First-principles data

gas-phase reaction Ga(C2H5)3 + CH3OH → Ga(C2H5)2(CH3O) + C2H6 | transition-state theory with Eckart tunneling on ωB97M-V//ωB97X-D3(BJ) (remark: this method missed its lab check on rates) | log10(k_∞/k_coll) at 100 °C -9.6 | log10(k_∞/k_coll) at 200 °C -8.8 | log10(k_∞/k_coll) at 300 °C -8.2 | log10(k_∞/k_coll) at 400 °C -7.7
metathesis reaction Co(CH2CHCH2)(CO)3 + BH3 → CoH(CO)3 + BH2CH2CHCH2 in the gas phase | transition-state theory with Eckart tunneling on ωB97M-V//ωB97X-D3(BJ) (remark: not checked against measurements) | log10(k_∞/k_coll) at 100 °C -11.2 | log10(k_∞/k_coll) at 200 °C -9.8 | log10(k_∞/k_coll) at 300 °C -8.8 | log10(k_∞/k_coll) at 400 °C -8.2
hydroxylated wurtzite ZnO(0001) (5.6 bridging OH/nm²), reaction OH* + BuSH → SBu* + H2O (BuSH = butanethiol), lateral cell area 1.08 nm², under 10 Pa of gas | transition-state theory on HSE06-D3(BJ)//r2SCAN+rVV10 (remark: r2SCAN+rVV10 missed its lab check on sticking probabilities; an upper limit; no saddle was found; the polar slab has an unscreened field; with estimated vibrations) | decadic logarithm of the reaction probability per incident molecule at 250 °C 0.0
gas-phase reaction MoO2Br2 + C6H5OH → MoO(OC6H5)(OH)Br2, second reactant: a molecular model of a phenolic hydroxyl; surface modeled: an oxidised carbon mask, or a resist | transition-state theory with Eckart tunneling on ωB97M-V//ωB97X-D3(BJ) (remark: not checked against measurements) | log10(k_∞/k_coll) at 100 °C -16.3 | log10(k_∞/k_coll) at 200 °C -14.3 | log10(k_∞/k_coll) at 300 °C -13.0 | log10(k_∞/k_coll) at 400 °C -12.0
SnCl4 + SiH4 → Sn(SiH3)Cl3 + HCl (silylation, gas phase) | transition-state theory with Eckart tunneling on ωB97M-V//ωB97X-D3(BJ) (remark: not checked against measurements) | log10(k_∞/k_coll) at 100 °C -31.7 | log10(k_∞/k_coll) at 200 °C -25.7 | log10(k_∞/k_coll) at 300 °C -21.7 | log10(k_∞/k_coll) at 400 °C -18.9
the gas-phase abstraction ScCl3 + SiH3 → ScCl2 + SiH3Cl | transition-state theory with Eckart tunneling on ωB97M-V//ωB97X-D3(BJ) (remark: not checked against measurements; in ωB97M-V at 300 °C it's limited by the products' separation, so only an upper bound; overstated, as the saddle lies below the reactants) | log10(k_∞/k_coll) at 100 °C -4.0 | log10(k_∞/k_coll) at 200 °C -3.3 | log10(k_∞/k_coll) at 300 °C -2.9 | log10(k_∞/k_coll) at 400 °C -2.8
gas-phase protolysis Pt(MeCp)(CH3)3 + N2H4 → Pt(NH2NH)(CH3)3 + MeCpH, MeCpH: 1-methylcyclopentadiene | transition-state theory with Eckart tunneling on ωB97M-V//ωB97X-D3(BJ) (remark: this method missed its lab check on rates) | log10(k_∞/k_coll) at 100 °C -22.2 | log10(k_∞/k_coll) at 200 °C -18.8 | log10(k_∞/k_coll) at 300 °C -16.5 | log10(k_∞/k_coll) at 400 °C -14.9
the gas-phase silylation Al(CH3CH(CH3)O)(CH3)2 + SiH4 → Al(SiH3)(CH3)2 + CH3CH(CH3)OH | transition-state theory with Eckart tunneling on ωB97M-V//ωB97X-D3(BJ) (remark: not checked against measurements) | log10(k_∞/k_coll) at 100 °C -22.3 | log10(k_∞/k_coll) at 200 °C -18.5 | log10(k_∞/k_coll) at 300 °C -16.0 | log10(k_∞/k_coll) at 400 °C -14.2
metathesis reaction SiBr4 + SiH2Cl2 → SiBr3Cl + SiH2BrCl in the gas phase | transition-state theory with Eckart tunneling on ωB97M-V//ωB97X-D3(BJ) (remark: not checked against measurements) | log10(k_∞/k_coll) at 100 °C -30.5 | log10(k_∞/k_coll) at 200 °C -25.1 | log10(k_∞/k_coll) at 300 °C -21.5 | log10(k_∞/k_coll) at 400 °C -19.0
clean TiN(100), reaction Mo(PhEt)2 → C16H19Mo* + H* (by C-H scission, on the surface's metal atoms; Mo(PhEt)2 = bis(ethylbenzene)molybdenum) at a full inhibitor layer of aniline (bound by aniline → C6H6N* + ½ H2; 4.5 per nm²), less one molecule per cell,, lateral cell area 1.78 nm², under 10 Pa of gas | transition-state theory on optB88-vdW//r2SCAN+rVV10 (remark: not checked against measurements; a structure isn't fully relaxed; other bonds change too; with estimated vibrations) | decadic logarithm of the reaction probability per incident molecule at 250 °C -11.5
β-Si3N4(0001) with 6.0 OH/nm² and 6.0 NH/nm², reaction O-H* + MoCl5 → O-MoCl4* + HCl, lateral cell area 1.50 nm², under 10 Pa of gas | transition-state theory on optB88-vdW//r2SCAN+rVV10 (remark: r2SCAN+rVV10 missed its lab check on sticking probabilities; a higher saddle may lie on the way; the slab has a lower form) | decadic logarithm of the reaction probability per incident molecule at 250 °C -4.1
hydroxylated m-ZrO2(-111) slab carrying 4.5 bridging OH per nm², reaction O-H* + MoCl5 → O-MoCl4* + HCl at a full inhibitor layer of acetylacetone (enol) (bound by Hacac + OH* → C5H7O2* + H2O; 3.0 per nm²), lateral cell area 1.33 nm², under 10 Pa of gas | transition-state theory on optB88-vdW//r2SCAN+rVV10 (remark: not checked against measurements; an unconfirmed saddle; with estimated vibrations) | decadic logarithm of the reaction probability per incident molecule at 400 °C -14.8
metathesis reaction Si(CH3)4 + Zn(C2H5)2 → Si(CH2CH3)(CH3)3 + Zn(C2H5)(CH3) in the gas phase | transition-state theory with Eckart tunneling on ωB97M-V//ωB97X-D3(BJ) (remark: not checked against measurements) | log10(k_∞/k_coll) at 100 °C -35.5 | log10(k_∞/k_coll) at 200 °C -29.3 | log10(k_∞/k_coll) at 300 °C -25.3 | log10(k_∞/k_coll) at 400 °C -22.4
clean Ru(0001), reaction CoCp(CO)2 → Co(C5H5)(CO)* + CO* (CoCp(CO)2 = dicarbonyl(cyclopentadienyl)cobalt) at a full inhibitor layer of (dimethylamino)trimethylsilane (bound by SiMe3(NMe2) → SiC5H14N* + ½ H2; 1.9 per nm²), less one molecule per cell,, lateral cell area 1.57 nm², under 10 Pa of gas | transition-state theory on rev-vdW-DF2//r2SCAN+rVV10 (remark: not checked against measurements; with estimated vibrations) | decadic logarithm of the reaction probability per incident molecule at 250 °C 0.0
amorphous Al2O3 surface bearing 7.2 OH groups per nm², reaction [C2H3O2]* + Ru(EtCp)2 → EtCp* + [C2H3O2]Ru(EtCp)* (Ru(EtCp)2 = bis(ethylcyclopentadienyl)ruthenium) at a full inhibitor layer of acetic acid (bound by AcOH + OH* → C2H3O2* + H2O; 5.4 per nm²), lateral cell area 1.11 nm², under 10 Pa of gas | transition-state theory on ωB97M-V//r2SCAN+rVV10 (remark: not checked against measurements; from a constrained structure, not a true saddle; one patch of a glass that a learned potential made; the reference layer relaxed to a lower form; the slab has a lower form; with estimated vibrations) | decadic logarithm of the reaction probability per incident molecule at 250 °C -49.1
gas-phase reaction Ru(C2H5)Cp(CO) + C6H5OH → RuH(OC6H5)(C2H5)Cp(CO), second reactant: a molecular model of a phenolic hydroxyl; surface modeled: an oxidised carbon mask, or a resist | transition-state theory with Eckart tunneling on ωB97M-V//ωB97X-D3(BJ) (remark: not checked against measurements) | log10(k_∞/k_coll) at 100 °C -18.4 | log10(k_∞/k_coll) at 200 °C -15.9 | log10(k_∞/k_coll) at 300 °C -14.3 | log10(k_∞/k_coll) at 400 °C -13.2
clean Mo(110), reaction MoOCl4 → MoOCl3* + Cl* at a full inhibitor layer of ethanol (bound by EtOH → C2H5O* + ½ H2; 5.9 per nm²), lateral cell area 1.54 nm², under 10 Pa of gas | transition-state theory on rev-vdW-DF2//r2SCAN+rVV10 (remark: not checked against measurements; an upper limit; the inhibitors move aside, over an unknown barrier; with estimated vibrations) | decadic logarithm of the reaction probability per incident molecule at 400 °C 0.0
metathesis reaction WF6 + SiH2Cl2 → WClF5 + SiH2ClF in the gas phase | transition-state theory with Eckart tunneling on ωB97M-V//ωB97X-D3(BJ) (remark: not checked against measurements) | log10(k_∞/k_coll) at 100 °C -22.2 | log10(k_∞/k_coll) at 200 °C -18.6 | log10(k_∞/k_coll) at 300 °C -16.3 | log10(k_∞/k_coll) at 400 °C -14.6
ligand-exchange reaction Ir(acac)(CO)2 + SiCl4 → IrCl(CO)2 + SiCl3OC(CH3)(CHC(CH3)(O)) in the gas phase, acac: acetylacetonate | transition-state theory with Eckart tunneling on ωB97M-V//ωB97X-D3(BJ) (remark: not checked against measurements) | log10(k_∞/k_coll) at 100 °C -18.2 | log10(k_∞/k_coll) at 200 °C -15.6 | log10(k_∞/k_coll) at 300 °C -14.0 | log10(k_∞/k_coll) at 400 °C -12.8
amorphous SiO2 with 4.1 OH per nm², reaction [C4H9O3P]H* + Hf(OtBu)4 → [C4H9O3P]Hf(OtBu)3* + tBuOH (Hf(OtBu)4 = tetrakis(tert-butoxo)hafnium) at a full inhibitor layer of butylphosphonic acid (bound by BuPO3H2 + OH* → PC4H10O3* + H2O; 3.4 per nm²), 1.45 nm² cell, gas at 10 Pa | transition-state theory on optB88-vdW//r2SCAN+rVV10 (remark: not checked against measurements; from a constrained structure, not a true saddle; one patch of a glass that a learned potential made; the slab has a lower form; the top may be a constrained point on the way into the layer; with estimated vibrations) | decadic logarithm of the reaction probability per incident molecule at 250 °C -4.0
bare C54-TiSi2(001) slab, reaction MoF6 → MoF5* + F* (with further changes of bonds), lateral cell area 1.57 nm², under 10 Pa of gas | transition-state theory on rev-vdW-DF2//r2SCAN+rVV10 (remark: this method missed its lab check on sticking probabilities; a lower, reacted state exists; an upper limit; no saddle was found; the slab has a lower form) | decadic logarithm of the reaction probability per incident molecule at 250 °C 0.0
amorphous Ta2O5 surface bearing 4.7 OH groups per nm², reaction O-H* + Mo(NtBu)2(NMe2)2 → O-Mo(NtBu)2(NMe2)* + HNMe2 (Mo(NtBu)2(NMe2)2 = bis(tert-butylimido)bis(dimethylamido)molybdenum), lateral cell area 1.27 nm², under 10 Pa of gas | transition-state theory on r2SCAN+rVV10 (remark: this method missed its lab check on sticking probabilities; a lower, reacted state exists; an upper limit; no saddle was found; one patch of a glass that a learned potential made; the slab has a lower form) | decadic logarithm of the reaction probability per incident molecule at 250 °C 0.0
gas-phase oxidative addition of H2O to Ru(dmbd)(CO)2 to give RuH(dmbd)(OH)(CO)2, dmbd: 2,3-dimethylbutadiene | transition-state theory with Eckart tunneling on ωB97M-V//ωB97X-D3(BJ) (remark: this method missed its lab check on rates; part of the path wasn't followed, so the barrier may be higher; may be far slower at low pressure) | log10(k_∞/k_coll) at 100 °C -17.5 | log10(k_∞/k_coll) at 200 °C -14.8 | log10(k_∞/k_coll) at 300 °C -13.0 | log10(k_∞/k_coll) at 400 °C -11.7
the gas-phase ligand exchange CuCl + SiH(CH3)3 → CuH + SiCl(CH3)3 | transition-state theory with Eckart tunneling on ωB97M-V//ωB97X-D3(BJ) (remark: not checked against measurements; overstated, as the saddle lies below the reactants; the pair may be trapped as a complex) | log10(k_∞/k_coll) at 100 °C -4.3 | log10(k_∞/k_coll) at 200 °C -4.3 | log10(k_∞/k_coll) at 300 °C -4.3 | log10(k_∞/k_coll) at 400 °C -4.2
gas-phase reaction CH3CH2OH + Si(OH)3(Si(OH)3) → SiH(OH)3 + Si(OH)3(OCH2CH3), second reactant: a molecular model of an oxygen vacancy, which is an Si-Si bond; surface modeled: silica | transition-state theory with Eckart tunneling on ωB97M-V//ωB97X-D3(BJ) (remark: not checked against measurements) | log10(k_∞/k_coll) at 100 °C -19.6 | log10(k_∞/k_coll) at 200 °C -16.9 | log10(k_∞/k_coll) at 300 °C -15.1 | log10(k_∞/k_coll) at 400 °C -13.9
gas-phase reaction MoO2Br2 + SiF(OSiH3)3 → MoO(OSi(OSiH3)3)Br2F, second reactant: a molecular model of a fluoride; surface modeled: silica | transition-state theory with Eckart tunneling on ωB97M-V//ωB97X-D3(BJ) (remark: not checked against measurements; part of the path wasn't followed, so the barrier may be higher) | log10(k_∞/k_coll) at 100 °C -19.0 | log10(k_∞/k_coll) at 200 °C -16.5 | log10(k_∞/k_coll) at 300 °C -14.9 | log10(k_∞/k_coll) at 400 °C -13.7
gas-phase reaction WOCl4 + CH3OH → WO(CH3O)Cl3 + HCl | transition-state theory with Eckart tunneling on ωB97M-V//ωB97X-D3(BJ) (remark: this method missed its lab check on rates) | log10(k_∞/k_coll) at 100 °C -4.4 | log10(k_∞/k_coll) at 200 °C -4.5 | log10(k_∞/k_coll) at 300 °C -4.6 | log10(k_∞/k_coll) at 400 °C -4.6
amorphous MoO3 with 4.1 OH/nm² (model of the native oxide on Mo), reaction [C4H9S]* + MoO2Cl2 → Cl* + [C4H9S]MoO2Cl at a full inhibitor layer of butanethiol (bound by BuSH + OH* → C4H9S* + H2O; 4.1 per nm²), lateral cell area 1.46 nm², under 10 Pa of gas | transition-state theory on r2SCAN+rVV10 (remark: not checked against measurements; no saddle was found; one patch of a glass that a learned potential made; the products lie above the transition state; with estimated vibrations) | decadic logarithm of the reaction probability per incident molecule at 400 °C -9.7
the gas-phase abstraction IrF6 + H → IrF5 + HF | transition-state theory with Eckart tunneling on ωB97M-V//ωB97X-D3(BJ) (remark: not checked against measurements; spin-contaminated; part of the path wasn't followed, so the barrier may be higher; strong spin-orbit coupling is left out) | log10(k_∞/k_coll) at 100 °C -2.0 | log10(k_∞/k_coll) at 200 °C -1.9 | log10(k_∞/k_coll) at 300 °C -1.8 | log10(k_∞/k_coll) at 400 °C -1.7
the gas-phase ligand exchange Ru(CH3)Cp(CO)2 + AlH3 → RuHCp(CO)2 + AlH2(CH3) | transition-state theory with Eckart tunneling on ωB97M-V//ωB97X-D3(BJ) (remark: not checked against measurements) | log10(k_∞/k_coll) at 100 °C -15.9 | log10(k_∞/k_coll) at 200 °C -13.5 | log10(k_∞/k_coll) at 300 °C -11.9 | log10(k_∞/k_coll) at 400 °C -10.7
gas-phase reaction Mo(CO)5 + HOSiH2OSiH2OH → MoH(OSiH2OSiH2OH)(CO)5, second reactant: a molecular model of a pair of neighbouring silanols; surface modeled: silica | transition-state theory with Eckart tunneling on ωB97M-V//ωB97X-D3(BJ) (remark: not checked against measurements; a proton relay through the neighboring OH wasn't searched, and can be far lower) | log10(k_∞/k_coll) at 100 °C -15.1 | log10(k_∞/k_coll) at 200 °C -13.3 | log10(k_∞/k_coll) at 300 °C -12.0 | log10(k_∞/k_coll) at 400 °C -11.2
gas-phase abstraction Ru(chd)(CO)3 + H → Ru(cyclo[CH2CHCHCHCHCH])(CO)3 + H2, chd: 1,3-cyclohexadiene | transition-state theory with Eckart tunneling on ωB97M-V//ωB97X-D3(BJ) (remark: not checked against measurements) | log10(k_∞/k_coll) at 100 °C -4.0 | log10(k_∞/k_coll) at 200 °C -3.6 | log10(k_∞/k_coll) at 300 °C -3.3 | log10(k_∞/k_coll) at 400 °C -3.1